formula; case; theory; remark; energetically favoured defect charge q throughout the energy gap of single-layer MoS₂ [e]
an S vacancy with added O near the interface of amorphous HfO2 on monolayer MoS2; 1.5 Å into the monolayer MoS2 from interface 1; HISS; "one site in one model; shallow levels aren't counted"; 0.00